DFT results

[DFT-HSE06] O vacancy near the amorphous ZrO2/amorphous SiO2 interface, site in the amorphous ZrO2 film, 2.7 Å off interface 1, CN = 3 (Zr) (remark: one site in one model; shallow levels aren't counted; includes a wider rearrangement of the stack; a lower structure may be missing): equilibrium charge state for EF = E_VBM of a-ZrO2 = 2 e, stable charge state at the CBM of amorphous ZrO2 = 0.00 e
[HSE06 ΔSCF on r2SCAN+rVV10 geometries] SiO2(101) (α-cristobalite, single SiOH: 4.9 nm⁻²), O atom (bonded to C and Hf; one of 4 alike) of intact adsorbed Hf(OEt)4, coverage 0.61 × 10¹⁴ cm⁻² (remark: not checked against measurements; at best metastable, as a reacted form is lower): core-level O 1s binding-energy shift (relative to O bonded to C and Hf in gaseous Hf(OEt)4) = 0.00 eV
[HSE06 on r2SCAN geometries] amorphous InGaZnO4 generated with a cooling rate of 3 K/ps, Zn atom (bonded to 4 O; 3.24 Å from the defect) at an O vacancy holding one H (charge -1; as H on metal; the missing O was bonded to 2 In and 1 Ga; nearest metals Ga at 1.5 Å, In at 1.8 Å, In at 2.3 Å, Zn at 3.1 Å and Zn at 3.2 Å) (remark: such values missed their lab check; a learned potential made the glass; it may ionize in a larger cell; metals trap two of the electrons, and in HSE06 such forms are almost never as stable as charge +1): ⁶⁷Zn quadrupolar coupling constant C_Q = -19.8 MHz
[r2SCAN molecular dynamics] bare Pt(111), one impact of a neutral 14.3 eV Xe atom, incident at 45° from the normal, on a line that passes 1.71 Å from Pt at the top and 0.47 Å from Pt at the top, slab at 0 K, depths below the host's highest atom, negative above it (remark: one trajectory, not a mean): projectile dNN (t = 90.2 fs) = 2.16 angstrom, projectile dNN (t = 108.3 fs) = 2.14 angstrom, projectile dNN (t = 116.3 fs) = 2.10 angstrom, projectile dNN (t = 129.1 fs) = 2.29 angstrom, projectile dNN (t = 168.3 fs) = 3.42 angstrom, projectile dNN (t = 206.7 fs) = 4.13 angstrom
[transition-state theory with Eckart tunneling on PBE0-D3(BJ)//ωB97X-D3(BJ)] gas-phase protolysis SiH3N(CH3)2 + HCOOH → SiH2(N(CH3)2)(OCHO) + H2 (remark: the same calculation in ωB97M-V missed its lab check on rates): log10 rate constant (cm3 molecule-1 s-1, 100 °C, high-P limit) = -25.5, log10 rate constant (cm3 molecule-1 s-1, 200 °C, high-P limit) = -23.3, log10 rate constant (cm3 molecule-1 s-1, 300 °C, high-P limit) = -21.9, log10 rate constant (cm3 molecule-1 s-1, 400 °C, high-P limit) = -20.8
[unimolecular rate theory on PBE0-D3(BJ)] gaseous SiH3OC(CF3)(CHC(CF3)(O)), 10 Pa in N2 diluent (100 Pa) (remark: the same calculation in ωB97M-V missed its lab check on main-group rates; faster routes may be missing): decadic logarithm of the maximum total rate coefficient for single-step unimolecular decomposition in s⁻¹ at 100 °C = -5.6, decadic logarithm of the maximum total rate coefficient for single-step unimolecular decomposition in s⁻¹ at 200 °C = -1.1, decadic logarithm of the maximum total rate coefficient for single-step unimolecular decomposition in s⁻¹ at 300 °C = 1.8, decadic logarithm of the maximum total rate coefficient for single-step unimolecular decomposition in s⁻¹ at 400 °C = 3.9, temperature at which the upper bound on the total single-step unimolecular decomposition rate constant reaches 0.01 s⁻¹ = 175 °C
[BEEF-vdW on rev-vdW-DF2 geometries] clean copper (100) surface, ordered monolayer of the thiol C8H18S (R-SH → RS* + ½ H2, R = octyl) (remark: this kind of calculation missed its lab check; without the metal adatoms that real thiolates bind): grafting density giving the lowest per-molecule energy (of 3.94, 4.51 and 5.26) = 3.94 molecules/nm²
[r2SCAN+rVV10] bare (-111) surface of monoclinic HfO2, surface O atom (bonded to 2 Hf, and to Hf of the adsorbate; level with the adsorbate-free surface's top heavy atom) beside the adsorbed product of the step Hf(NEtMe)4 → Hf(NEtMe)3* + NEtMe*, coverage 0.76 × 10¹⁴ cm⁻² (remark: the product may have lower forms): minimum O–Hf bond length = 2.08 angstrom, longest O–Hf bond = 2.21 angstrom, r(O_surf–Hf_ads) = 1.96 angstrom
[DFT-PBEsol] a single W adatom on monolayer MoSe2 (remark: the same calculation in r2SCAN+rVV10 missed its lab check on metal adatoms; the adatom is metastable, as it's lower once it enters or rearranges the surface): adatom adsorption energy, E_ads = E(slab+atom) − E(slab) − E(atom) = -1.944 eV
[rev-vdW-DF2] Mo((CH3)3CN)2 adsorbed on Si-terminated hexagonal MoSi2(10-11): net charge of the adsorbed species by Bader analysis = -1.56 e, work function change upon adsorption at one adsorbate per 1.78 nm² = -1.05 eV, highest-frequency harmonic mode of the adsorbate = 3024 1/cm
[DFT-PBEsol] perovskite SrTiO3 with 6 Ti replaced by Hf in a supercell of 8 formula units, SG P21, 1 SQS cell, unstressed, pc axes a ≤ b ≤ c (remark: the same calculation in PBEsol on the r2SCAN+rVV10 structure missed its lab check): optical relative permittivity parallel to a = 4.78, b-axis optical permittivity = 4.80, c-axis electronic dielectric constant = 4.65
[B3LYP-D4/C-PCM] the first transition state in the aqueous cleavage of the Si-O bond of Si(OSiH3)2(CH3)-OSiH3 (a cluster model of a low-k organosilicate) by F⁻, 3 further explicit waters, etchant at 1 mol/L, associative path; at this point: Si-F forms: internuclear distance of the scissile Si–O bond to the leaving group = 1.698 angstrom, imag. freq. (abs. value) = 110 1/cm, interatomic distance r(Si-F) for the developing bond = 2.231 angstrom, attack angle relative to the bond to the leaving group = 175 deg
[transition-state theory on rev-vdW-DF2//r2SCAN+rVV10] hydroxylated monoclinic ZrO2(-111) with 4.5 bridging OH nm⁻², reaction [C6H6N]* + MoCl5 → Cl* + [C6H6N]MoCl4* at a full inhibitor layer of aniline (bound by aniline + OH* → C6H6N* + H2O; 2.3 per nm²), 1.33 nm² supercell, gas pressure 10 Pa (remark: not checked against measurements; from a constrained structure, not a true saddle; in the adsorbed product the ligand only bridges to the surface; the product can fall back, so it assumes a further step that takes 1 s; with estimated vibrations): log10 of net reaction events per site per second at 250 °C, disregarding competing reactions = -0.1, log10 of net reaction events per site per second at 400 °C, disregarding competing reactions = -2.6, log10 of net reaction events per site per second at 550 °C, disregarding competing reactions = -4.6
[PBE0-D3(BJ)] gaseous Zr(OiPr)4: Zr-O bond length (central atom to ligand) = 1.925 angstrom, intrinsic atomic orbital (IAO) charge of the central Zr atom = 1.58 e, QTAIM charge on the central Zr = 2.64 e
[transition-state theory on r2SCAN on r2SCAN+rVV10 geometries] amorphous Si4O5N2, one NO molecule (remark: not checked against measurements; a learned potential made the glass; the search can miss sites where the gas takes an electron or reacts; uncertain by an order of magnitude or more; a real film may be far more permeable): log10 P (P in mol m⁻¹ s⁻¹ Pa⁻¹, dilute gas, 25 °C, median of 5 cells) = -42.5, log10 P (P in mol m⁻¹ s⁻¹ Pa⁻¹, dilute gas, 200 °C, median of 5 cells) = -32.5, log10 P (P in mol m⁻¹ s⁻¹ Pa⁻¹, dilute gas, 400 °C, median of 5 cells) = -27.4, log10 P (P in mol m⁻¹ s⁻¹ Pa⁻¹, dilute gas, 900 °C, median of 5 cells) = -22.2
[rev-vdW-DF2//PBE0-D3(BJ)] gas-phase reaction SiCl3OC(CH3)(CHC(CH3)(O)) → CH3CCC(CH3)O + SiCl3OH (remark: not checked against measurements): ΔrH(298 K) = 149.9 kJ mol⁻¹
[PBEsol ΔSCF on r2SCAN+rVV10 geometries] hydroxylated wurtzite ZnO(0001) with a bridging OH density of 5.6 × 10¹⁴ cm⁻², C atom (in C4H10Ga; bonded to 2 H, C and Ga; one of 2 alike) of the adsorbed product of the step O-H* + GaEt3 → O-GaEt2* + C2H6, coverage 0.92 × 10¹⁴ cm⁻² (remark: not checked against measurements; the slab has an unscreened polarization field; the product may have lower forms): core-level C 1s binding-energy shift (relative to C bonded to 2 H, C and Ga in gaseous GaEt3) = -2.45 eV
[optB88-vdW//rev-vdW-DF2] Mo(CH2CHCH2)Cp adsorbed on Mo(321) (remark: the same calculation in rev-vdW-DF2 missed its lab check): energy of formation from Mo(s), CH4(g) and H2(g) = 5.16 eV
[DFT (LDA)] AlN (wurtzite), Mg content 25% and Ta content 12.5% of cation sites, (0001) film, +2% biaxial strain, one Al30Mg12Ta6N48 SQS, single-domain (remark: the same calculation in r2SCAN+rVV10 missed its lab check): effective d33 of a film clamped by its substrate, along the film normal = 22.08 pm/V
[r2SCAN+rVV10] freestanding corundum-type Ga2O3 (α phase, R-3c) nanosheet with (0001) faces and a thickness of 6 cation layers, indexing cell 5.0 Å × 5.0 Å × 13.4 Å, H2O uptake of 1 per 22 Å² per side (remark: not checked against measurements): CN_eff (cation layer 1 from the surface, two-face average) = 4.8, CN_eff (cation layer 2 from the surface, two-face average) = 5.7, CN_eff (cation layer 3 from the surface, two-face average) = 5.7
[optB88-vdW//rev-vdW-DF2] NHNH adsorbed on Ru(0001) precovered with 9.8 F per nm², 1.02 nm² cell (remark: the same calculation in rev-vdW-DF2 missed its lab check on clean surfaces): ΔE_ads (negative for stable adsorption) = -2.34 eV, change in adsorption energy relative to the clean surface (positive = weaker binding) = 0.16 eV
[B2GP-PLYP-D3(BJ)//ωB97X-D3(BJ)] gas-phase dissociative ionization e⁻ + HNEtMe → CH3NHCHCH3 + H⁺ + 2 e⁻, parent molecule: ethylmethylamine (remark: this method's mean absolute error is over its lab check's limit): thermochemical reaction threshold ΔE(0 K) = 17.32 eV
[harmonic transition-state theory on rev-vdW-DF2] H loss from adsorbed SiH3N(CH3)2 to give SiH2N(CH3)2* and H* on the Ni/Si termination of NiSi(111) after preadsorption of 1.7 CH2CHCH2/nm², in-plane cell area 1.16 nm² (remark: this method missed its lab check on clean surfaces' barriers; may be too fast, as any rise to the separated fragments isn't counted): common logarithm of the reaction probability per surface collision from the gas phase at 300 °C, layer blocking not included = 0.0
[RPBE//rev-vdW-DF2] reaction Ti(N(CH3)2)2(NH)* → Ti(N(CH3)2)(NH)* + N(CH3)2* on N/Ti-terminated TiN(100) (remark: this method puts whole depositions too far uphill): reaction energy relative to isolated adsorbed species, without coadsorbate interactions = 1.06 eV
[transition-state theory on RPBE//r2SCAN+rVV10] hydrogen-passivated (2×1) reconstruction of the silicon (001) surface, outside the reaction site, reaction SiHCl3(g) → SiHCl2* + Cl* (dissociative adsorption; SiHCl2 goes to the Ge atom and Cl to the Si atom) at the two atoms of one dimer (bare Si and bare Ge), A = 2.36 nm² per surface cell (remark: r2SCAN+rVV10 missed its lab check on barriers): decadic logarithm of the rate per available site in 1/s, from the gas phase over the barrier, at 1 Torr and 400 °C = -3.4, decadic logarithm of the rate per available site in 1/s, from the gas phase over the barrier, at 1 Torr and 600 °C = -2.3, decadic logarithm of the rate per available site in 1/s, from the gas phase over the barrier, at 1 Torr and 800 °C = -1.6, decadic logarithm of the rate per available site in 1/s, from the gas phase over the barrier, at 1 Torr and 1000 °C = -1.1
[DFT-PBEsol] Co [Fm-3m], free-standing 2.2 nm thick (111) film, 11 atomic layers, 300 K, current along [1-21] (remark: not checked against measurements): G_ball/W (ΔEF = -0.2 eV) = 32.6 G₀/nm, G_ball/W (ΔEF = -0.1 eV) = 34.5 G₀/nm, G_ball/W (ΔEF = +0.1 eV) = 36.9 G₀/nm, G_ball/W (ΔEF = +0.2 eV) = 39.2 G₀/nm
[scalar-relativistic CCSD(T)] isolated system of one neutral boron atom and one neutral neon atom, lowest-lying state found, measured from the free-atom dissociation limit (remark: not checked against measurements): interaction energy ΔE_int at 0.7 Å = 49.03 eV, interaction energy ΔE_int at 0.8 Å = 28.24 eV, interaction energy ΔE_int at 0.9 Å = 16.82 eV, interaction energy ΔE_int at 1 Å = 10.50 eV, interaction energy ΔE_int at 1.1 Å = 6.922 eV, interaction energy ΔE_int at 1.2 Å = 4.838 eV
[PBEsol ΔSCF on r2SCAN geometries] alpha-Al2O3 [R-3c], vacancy of O next to interstitial H, charge -3, atom: Al with 1 H at 1.66 Å, 3 O at 2.00 to 2.59 Å and 4 Al at 2.50 to 2.59 Å, 1.1 Å from the defect (remark: such values missed their lab check, which had only other elements): EB(Al 2p) − EB(Al 2p, perfect crystal) = -3.77 eV
[RPBE on r2SCAN geometries] Al3Sc (scandium trialuminide) [Pm-3m], dissolved In, element-rich limits at μi = μi(pure element) or where a vacancy formation energy reaches zero, other compounds neglected (remark: the same calculation in r2SCAN missed its lab check): Q (V_Al mechanism, equilibrium, Al-rich, from the most stable site) = 2.16 eV, activation energy for Al-vacancy-mediated diffusion at equilibrium under Sc-rich conditions, referenced to the most stable site = 1.58 eV
[PBE0-D3(BJ)//ωB97X-D3(BJ)] gas-phase ion-pair formation e⁻ + Ni(OH)(acac) → Ni(OH)⁺ + acac⁻ + e⁻, acac: acetylacetonato (remark: not checked against measurements): thermochemical reaction threshold ΔE(0 K) = 9.81 eV
[DFT-r2SCAN] the fcc Cu(110) / fcc Rh(110) junction, listed from the bottom up, matched at 9:8 surface cells, strained by up to 0.1%, each crystal's close-packed rows turned from the last one's by 19° (remark: an idealized interface): areal Bader charge density of the bottom Cu = 1.4 e/nm², Bader charge per area on the upper Rh (positive = electron loss) = -1.4 e/nm²
[PBE0-D3(BJ)] gaseous AlCl2(iPr-amd), iPr-amd: N,N'-diisopropylacetamidinato: Al-Cl bond length (central atom to ligand) = 2.111 angstrom, Al-N bond length (central atom to ligand) = 1.893 angstrom, intrinsic atomic orbital (IAO) charge of the central Al atom = 1.05 e, QTAIM charge on the central Al = 2.46 e